DFT results

Q: What does HSE06 on r²SCAN geometries give for a Ga atom (bonded to 5 O; 2.46 Å from the defect) at interstitial H (charge +1; as a hydroxyl; nearest metals Ga at 2.5 Å, Ga at 2.5 Å, Ga at 2.7 Å, Ga at 2.9 Å and Ga at 3.1 Å) in Ga2O3 (amorphous) (remark: such values missed their lab check; a learned potential made the glass)?
A: The NQCC C_Q for Ga-71 is 7.5 MHz.

Task: estimate the r2SCAN result for a Ga atom (bonded to 4 O at 1.78 to 1.90 Å) in amorphous In-Ga-Zn oxide (In:Ga:Zn = 1:4:1) (defect-free, quenched sample 4) (remark: such values missed their lab check; a learned potential made the glass; the sign means little, as η is near 1).
Answer: NQCC C_Q for Ga-71 -22.6 MHz and quadrupolar asymmetry parameter ηQ 0.94

Q: What does r2SCAN give for a Ga atom (bonded to 4 O at 1.80 to 1.93 Å) (the lower in coupling of 2 such) in gallium zinc oxide (amorphous, 2 Ga per 1 Zn) (no defects, quench #5) (remark: such values missed their lab check; a learned potential made the glass)?
A: The NQCC C_Q for Ga-71 is -19.0 MHz and the quadrupolar asymmetry parameter ηQ is 0.62.

Task: estimate the r2SCAN result for a Ga atom (bonded to 4 O; 3.37 Å from the defect) at interstitial H (charge +1; as a hydroxyl; nearest metals Zn at 2.4 Å, Zn at 2.4 Å, Zn at 2.6 Å, Ga at 2.7 Å and Zn at 2.7 Å) in amorphous Ga-Zn oxide (Ga:Zn = 1:1) (remark: such values missed their lab check; a learned potential made the glass; includes a lasting rearrangement of the glass).
Answer: NQCC C_Q for Ga-71 -5.4 MHz and quadrupolar asymmetry parameter ηQ 0.56

Task: estimate the HSE06 on r²SCAN geometries result for a Ga atom (bonded to 5 O; to 4 O without the defect; 1.83 Å from the defect) at an O vacancy with one H 3.9 Å away (charge +1; as H on metal; the missing O was bonded to 3 Ga; the metals nearest to the vacant site are Ga at 1.8 Å, Ga at 2.1 Å, Ga at 2.4 Å, Ga at 2.9 Å and Ga at 3.2 Å) in gallium zinc oxide (amorphous, 5 Ga per 1 Zn) (remark: such values missed their lab check; a learned potential made the glass).
Answer: NQCC C_Q for Ga-71 -11.9 MHz

Task: estimate the r2SCAN result for a Ga atom (bonded to 4 O; 2.73 Å from the defect) at interstitial H (charge +1; as a hydroxyl; nearest metals Ga at 2.4 Å, In at 2.6 Å, Ga at 2.7 Å, Ga at 3.1 Å and Ga at 3.2 Å) in amorphous In-Ga-Zn oxide (In:Ga:Zn = 3:2:1) (remark: such values missed their lab check; a learned potential made the glass; includes a lasting rearrangement of the glass).
Answer: NQCC C_Q for Ga-71 -11.6 MHz and quadrupolar asymmetry parameter ηQ 0.20

Q: What does HSE06 on r²SCAN geometries give for a Ga atom (bonded to 4 O; 2.62 Å from the defect) at interstitial H (charge -1; as H on metal; nearest metals Ga at 1.6 Å, Ga at 1.9 Å, Ga at 2.6 Å, Ga at 2.9 Å and Ga at 3.0 Å) in indium gallium oxide (amorphous, 1 In per 5 Ga) (remark: such values missed their lab check; a learned potential made the glass; usually not the lowest form at this charge)?
A: The NQCC C_Q for Ga-71 is -12.8 MHz.

Task: estimate the r2SCAN result for a Ga atom (bonded to 5 O at 1.81 to 2.09 Å) in indium gallium oxide (amorphous, 1 In per 1 Ga) (no defects, quench #8) (remark: such values missed their lab check; a learned potential made the glass).
Answer: NQCC C_Q for Ga-71 -15.3 MHz and quadrupolar asymmetry parameter ηQ 0.52